germanium (No. 227), interstitial argon at a coherent (111) twin boundary, net charge 0, measured from its minimum-energy position in the bulk by r2SCAN (VASP) (remark: not checked against measurements) → site energy at 0.0 Å from the fault center with 6 Ge neighbors -1.453 eV, site energy at 2.9 Å from the fault center with 4 Ge neighbors 0.007 eV, site energy at 7.0 Å from the fault center with 4 Ge neighbors 0.002 eV
gas-phase reaction MoOF4 + Si(OH)(NH2)3 → MoO(OSi(NH2)3)F3 + HF, second reactant: a molecular model of a silanol on nitride; surface modeled: silicon nitride by ωB97M-V//ωB97X-D3(BJ) (remark: not checked against measurements) → enthalpy of activation at 298 K (singlet pathway, from separated reactants) -4.4 kJ mol⁻¹
interstitial N₂ molecule in amorphous In-Ga-Zn oxide (In:Ga:Zn = 1:4:1), E_F = E_C, N₂ gas reference by HISS (remark: a learned potential made the glass; not checked against measurements; without dispersion) → std. dev. of E_form over sites bordering voids at charge 0 0.52 eV
copper (No. 225), substitutional Al-Si pair (both on Cu sites), separated by 4.40 Å, their lattice sites by 4.37 Å, 2 host atoms adjacent to both, 108-site supercell by PBEsol on rescaled r2SCAN geometries (remark: the same calculation in r2SCAN missed its lab check on indium's pairs in Cu and Ag; may not be converged with the k-mesh) → E_b (positive if bound) -0.006 eV
hydroxylated monoclinic HfO2(-111), with 2.3 terminal OH and 2.3 bridging OH per nm², reaction OH* + aniline → NHPh* + H2O (surface group's replacement), 1.31 nm² cell by ωB97M-V//r2SCAN+rVV10 (remark: not checked against measurements) → adsorption energy before reaction, E(adsorbed) − E(separated) -1.68 eV, ΔE_rxn from the separated reactants to the separated products 0.16 eV, ΔE_rxn from the separated reactants to the separated products, at the most favourable site found 0.02 eV, E(adsorbed products) − E(separated reactants), before desorption -0.96 eV, desorption energy of the gaseous product 1.12 eV
rock salt GaN with Mg on 8.33% of the cation sites and O on 8.33% of the anion sites, stress-free, one quasi-random Ga44Mg4N44O4 cell by LDA (remark: the same calculation in HSE06 missed its lab check) → calculated bandgap energy (counting any defect levels) 0.82 eV
the reaction Ru(PF3)5* → Ru(PF3)4* + PF3* on Ru(0001) precovered with 3.8 N per nm², 1.59 nm² cell by optB88-vdW//rev-vdW-DF2 (remark: this method puts whole depositions too far uphill; an adsorbed state may be short-lived) → energy change of the surface reaction, each species adsorbed on its own -1.90 eV
polar Pca2₁ phase of ZrO₂ with 12.5 cat.% Ga and F on 6.25% of anion sites, stress-free, single Zr₂₈Ga₄O₆₀F₄ special quasirandom structure, collective polarization reversal through the nonpolar tetragonal intermediate by LDA (remark: the same calculation in r2SCAN+rVV10 missed its lab check; real films switch at far lower fields) → homogeneous-switching coercive field from the path's steepest slope, forward 9.5 MV/cm, ideal coercive field from the steepest point of the switching energy profile, backward 5.6 MV/cm
pair of neutral Tc and Sn atoms in vacuum, collision treated classically, repulsive wall only, lowest state found, as a function of relative translational energy by scalar-relativistic PBE0 (remark: not checked against measurements) → σ_m at 100 eV 5.30 Å², σ_m at 300 eV 3.36 Å², σ_m at 1000 eV 1.87 Å², σ_m at 3000 eV 1.03 Å²
OH-terminated α-quartz SiO₂(0001) (geminal silanols, 9.7 OH/nm²), etch step (*O)2Si(OH)2 + H2O(g) → (*O)Si(OH)3 + *OH (H2O breaking the Si-O back bond, with a neighbouring group of the surface as the proton's relay), in-plane cell area of 1.44 nm² by HSE06-D3(BJ)//r2SCAN+rVV10 (remark: not checked against measurements) → E_ads = E(surface + reactant) − E(surface) − E(reactant) -0.52 eV, E_rxn (product minus isolated reactants) 0.95 eV, reaction energy E_rxn of product formation at the best site located, referenced to infinitely separated reactants 0.19 eV
regular O atom near the interface of amorphous Al₂O₃ on bixbyite In₂O₃(001), 5.1 Å into the amorphous Al2O3 from interface 2, total charge +1, reaction: O-H → H on another O, sought towards the channel's middle by HSE06 + transition-state theory with a kT/h prefactor (remark: one path at one site in one model; not checked against measurements) → base-10 logarithm of the reverse rate constant (s⁻¹) including zero-point energy at 125 °C 9.9, base-10 logarithm of the reverse rate constant (s⁻¹) including zero-point energy at 400 °C 11.4
amorphous InGaZnO₄ generated with a cooling rate of 3 K/ps, Zn atom (bonded to 6 O at 2.04 to 2.46 Å), quenched structure 8, no defects by HSE06 on r2SCAN geometries (remark: such values missed their lab check; a learned potential made the glass) → zinc-67 quadrupolar coupling C_Q -13.1 MHz
a-Al₂O₃ (7.2 OH/nm²), reaction [C2H5O]* + MoF6 → F* + [C2H5O]MoF5 at a full inhibitor layer of ethanol (bound by EtOH + OH* → C2H5O* + H2O; 5.4 per nm²), 1.11 nm² periodic slab, gas held at 10 Pa by transition-state theory on rev-vdW-DF2//r2SCAN+rVV10 (remark: not checked against measurements; a higher saddle may lie on the way; from a constrained structure, not a true saddle; one patch of a glass that a learned potential made; the slab has a lower form; with estimated vibrations) → log₁₀ of the net reaction rate per surface site (s⁻¹) at 250 °C, side reactions ignored -0.5, log₁₀ of the net reaction rate per surface site (s⁻¹) at 400 °C, side reactions ignored -0.7, log₁₀ of the net reaction rate per surface site (s⁻¹) at 550 °C, side reactions ignored -0.7
PCl⁻ formation by electron attachment to gas-phase POCl with loss of a neutral oxygen atom by r2SCAN-D4//ωB97X-D3(BJ) (remark: not checked against measurements) → 0 K thermochemical limit for the reaction 5.37 eV
H–Si(100)(2×1) with one Si–H bond per dimer atom, band of the symmetric C-H stretch of CH3 bonded to Si (3 modes per cell) at the reacting site after the step Si-H* + SiMe3Cl → Si-SiMe3* + HCl, simulation cell of 1.2 nm² by r2SCAN+rVV10 (remark: the product may have lower forms) → harmonic vibrational frequency (intensity-weighted average) 3010 cm^-1, anharmonic frequency (Morse estimate) 2882 cm^-1, ω_harm (D in place of H) 2162 cm^-1
adsorbate-free CoSi₂(111) cut to expose an intact Si-Co-Si sandwich layer, Cl atom (bonded to Zr; one of 2 alike) of intact adsorbed ZrCl4, surface coverage 0.91 nm⁻² by PBEsol ΔSCF on r2SCAN+rVV10 geometries (remark: its lab check passed, but had no case like this; at best metastable, as a reacted form is lower) → Fermi-referenced Cl 2p3/2 XPS binding energy calibrated to a single measured peak 198.17 eV